DFT results

Within WC, Ta4V2C3 (P3m1, #156) is found to have a DOS within ~0.4 eV of E_F of 0.425 states/eV per atom.
Within DFT (r2SCAN), Pd (palladium) is found to have a unit-cell edge length a of 3.908 angstrom, a calculated density of 11.84 g/cm3, an average nearest-neighbor distance of 2.764 angstrom and a shortest interatomic distance of 2.764 angstrom. When it is measured, a = 3.891 Å (fcc, powder, 298 K, X-ray diffraction) and the density is 12.02 g/cm³ (wrought metal).
Within hybrid DFT (HSE06), an YNiZn3(010) slab (P2_1/m, #11) (film thickness 8.0 Å) is found to have an E_vac − E_F of 3.69 eV.
Within OFR2, copper replacing nickel in TaNi3 (Pm-3n, #223) (substituted fraction x = 1/24) (remark: doubtful: it includes the strain energy of another functional's geometry) is found to have a substitutional energy of 0.23 eV.
Within DFT (LDA), a neutral Ga vacancy (site 2 of 3) in Co6Ga5Al (Cmmm) (36-atom cell, from the pure elements) (remark: doubtful: it includes the strain energy of another functional's geometry) is found to have an E_f of 2.06 eV.
Within optB86b-vdW, SrMg5In2 (Immm, #71) is found to have a theoretical bandgap energy of 0.00 eV.
Vanadium replacing gallium in zinc-blende gallium nitride (substituted fraction x = 1/16) was studied in DFT (r2SCAN), where its total spin magnetic moment of the cell equals 2 μ_B and its largest local magnetic moment (spin contribution) equals 1.581 μ_B.
Within hybrid DFT (HSE06), the (110) surface of Ta3WMo2 (P4/mmm) (9.0 Å film) is found to have a theoretical bandgap energy of 0.00 eV.
Lutetium replacing cerium in CeNi2Al3 (P6/mmm, #191) (substituted fraction x = 1/6) was studied in DFT (PBEsol), where its DOS within ~0.4 eV of E_F equals 1.309 states/eV per atom.
Within v2-sregTM, La2MnGaO6 (R-3, #148) is found to have a DOS within ~0.4 eV of E_F of 0.178 states/eV per atom, a spin polarization P close to the Fermi level of 99.71 % and a largest local magnetic moment (spin contribution) of 3.587 μ_B.
Sb2Ga2O4SeS (I4mm, #107) was studied in PBEsol+D3(BJ), where its enthalpy of formation equals -1.23 eV/atom.
Ba3In2AsP3 (Cm, #8) was studied in DFT (PBEsol), where its enthalpy of formation equals -0.79 eV/atom.
CuSiAsS (R3m) was studied in v2-sregTM (remark: doubtful: the gap is so narrow that the bands may be inverted), where its effective mass of electrons equals 0.26 m_e.
A neutral aluminum vacancy defect in CaPt3Al2 (P6/mmm, #191) (36 atoms/cell) was studied in r2SCAN+SOC, where its DOS within ~0.4 eV of E_F equals 0.327 states/eV per atom.
Within hybrid DFT (HSE06), Mn2HfZr2S8 (C2/m, #12) is found to have an enthalpy of formation of -1.52 eV/atom.
Within PBEsol+DMFT, MnAu5Al (P4/mmm) is found to have a highest long-lived on-site d-electron moment in the paramagnetic (PM) phase of 3.924 μ_B and a largest instantaneous d-electron local moment of 3.994 μ_B.